Computed values

compound  symmetry  case  theory  remark  result
triclinic Ni<sub>12</sub>PtFeCo<sub>4</sub>  P-1, No. 2  +2% uniaxial strain along [100], other dimensions held  HSE06  -  net moment 1.18 μB per atom
monoclinic In<sub>4</sub>SiO<sub>8</sub>  C2/m, No. 12  -  LDA  doubtful: it includes the strain energy of another functional's geometry  energy of formation -2.00 eV per atom
monoclinic HgCd<sub>5</sub>S<sub>3</sub>Te<sub>3</sub>  Cm, No. 8  -1.6% biaxial strain in the (001) plane  r2SCAN  -  mean electron mass 0.09 electron masses
tetragonal Ni<sub>8</sub>IrCoNb<sub>2</sub>  P-4m2, No. 115  -0.8% uniaxial strain along [100]  optPBE-vdW  -  net moment 0.23 μB per atom